Computed values

crystal  system  method  remark  total spin magnetic moment (q = 0) [μ_B]  minimum Si–Si distance across the vacancy (q = 0) [Å]
V_O near the SiO₂/4H-SiC(11̄00) interface  layer: amorphous SiO₂, distance from interface 2: 4.6 Å, bonded atoms: 2 Si  HSE  one site in one model  0.00  2.97